We ran r²SCAN ΔSCF on an O atom (neighbours Ga at 1.89 Å (which has 4 O), In at 2.03 Å (4 O), Zn at 2.09 Å (4 O); 2.01 Å from the defect) at an O vacancy (charge 0; the missing O was bonded to 1 In, 2 Ga and 1 Zn; nearest metals Zn at 1.7 Å, Ga at 1.8 Å, Ga at 1.9 Å, In at 2.5 Å and Zn at 3.7 Å) in amorphous InGaZnO4 of low density (5.24 g/cm³) (remark: not checked against measurements; a learned potential made the glass) and found that its oxygen 1s core-level binding energy minus its mean value in the film without defects is -0.30 eV.